Simulation summary

r²SCAN with HSE06 band edges gives Zr2Si on a Si(111) substrate, with interfacial P (remark: this method failed its lab check) an n-SBH of 0.25 eV and a p-SBH of 0.87 eV. r²SCAN with HSE06 band edges predicts that NiGe on a ZnO(0001) substrate (remark: this method failed its lab check) has an n-SBH of 0.23 eV and a p-SBH of 2.27 eV. r²SCAN with HSE06 band edges predicts that Cr3Ge on an In2AsP(001) substrate (remark: this method failed its lab check) has an n-SBH of 0.12 eV and a p-SBH of 0.63 eV. r²SCAN with HSE06 band edges predicts that Pt3Te4 on a GaN(000-1) substrate (remark: this method failed its lab check) has an n-SBH of 2.47 eV and a p-SBH of 0.68 eV. r²SCAN+rVV10 with HSE06 band edges predicts that Cmcm ZrGe2(010) on F-43m GaN(110) (remark: this method failed a lab check: a barrier's change between two metals on one substrate) has an n-SBH of 0.88 eV and a p-SBH of 2.13 eV. r²SCAN+rVV10 with HSE06 band edges gives P63/mmc Ti3Al(20-21) on P-4m2 AlInAs2(100) [zincblende (110)] (remark: this method failed a lab check: a barrier's change between two metals on one substrate) an n-SBH of 0.36 eV and a p-SBH of 1.03 eV. r²SCAN+rVV10 with HSE06 band edges predicts that Pm-3m TaIr3(111) on R3m MoS2(0001) (remark: this method failed a lab check: a barrier's change between two metals on one substrate) has an n-SBH of 0.48 eV and a p-SBH of 0.93 eV. r²SCAN with hybrid band edges gives amorphous Al2Be2O5 on GaN (remark: a learned potential made the glass; this method failed a lab check: barrier for electrons) an electron barrier height of 2.783 eV. r²SCAN with HSE06 band edges gives ZrB12 on an AlGaSb2(001) substrate (remark: this method failed its lab check) an n-SBH of 0.53 eV and a p-SBH of 0.31 eV. r²SCAN+rVV10 with HSE06 band edges gives Te2O5(10-1) contacted by CuAu3(111) (remark: this method failed a lab check: a barrier's change between two metals on one substrate) an n-SBH of 1.25 eV and a p-SBH of 2.08 eV. r²SCAN with HSE06 band edges predicts that Sn4As3 on a ZnO(0001) substrate (remark: this method failed its lab check) has an n-SBH of -0.38 eV and a p-SBH of 2.88 eV. r²SCAN with HSE06 band edges gives ScIn3 on a GaN(0001) substrate (remark: this method failed its lab check) an n-SBH of 0.13 eV and a p-SBH of 3.02 eV.